Calculated properties

We ran r2SCAN on Ti5Te4 [I4/m, #87] (uniaxial strain ε = -2% along [110]) and found that its c is 3.775 Å, its density is 6.422 g/cm^3, its mean nearest-neighbour distance is 2.784 Å, its minimum first-shell distance around Te is 2.770 Å, its longest Te–X distance (X = first-shell neighbor) is 2.896 Å and its average lateral strain is 0.643 %. Experimentally, unstrained Ti5Te4 (tetragonal, I4/m) has a = 10.164, c = 3.772 Å.

When AgCuAu2Sn2 [Immm, #71] (uniaxial strain ε = +2% along [100]) is calculated with AM05, the atomic volume is 18.9 A^3/atom.

We ran r2SCAN+rVV10 on carbon disulfide (CS2) [P42/mnm, #136] and found that its atomic volume is 26.1 A^3/atom.

When Mg3YTe4 [Cmmm, #65] ((001) plane strained biaxially by +3%, remaining dimensions unchanged) is calculated with r2SCAN, the density of electronic states g(E) within roughly 0.2 eV on either side of the Fermi level is 0.380 states/eV per atom, the E_strain is 16.48 meV atom⁻¹ and the half-trace of the in-plane stress tensor (compression negative) is 3.002 GPa.

We ran PBEsol on RhAuCu4 [Pmmm, #47] (remark: doubtful) and found that its b is 3.450 Å.

When MoPt5Cu4 [P4/mmm, #123] ((001) plane strained biaxially by +2%, remaining dimensions unchanged) is calculated with EAM (force field), the E_strain is 13.52 meV atom⁻¹ and the half-trace of the in-plane stress tensor (compression negative) is 7.760 GPa.

When AuTlI4 [C2/m, #12] (at 2 GPa) is calculated with HSE06, the calculated minimum vertical band gap is 0.931 eV and the median photon energy of the optical transitions is 3.400 eV.

We ran PBEsol on MnAu5 [Pmmn, #59] (biaxial ε∥ = -2.4%, (100) plane) (remark: doubtful) and found that its E_strain is 4.348 meV atom⁻¹.

We ran TM on LaAlH6 [R-3m, #166] and found that its atomic volume is 9.1 A^3/atom.

We ran r2SCAN on C2H4N2O2 [P21/c, #14] and found that its calculated band gap is 3.87 eV.

We ran PBEsol on TaCu [R-3m, #166] and found that its density is 13.44 g/cm^3, its mean nearest-neighbour distance is 2.764 Å, its a is 2.764 Å, its c is 13.71 Å and its minimum distance from Cu to any other atom is 2.764 Å.

We ran PBEsol on GdSc2ZnN [P4/mmm, #123] (at 5 GPa) and found that its volume strain εV is -4.460 %.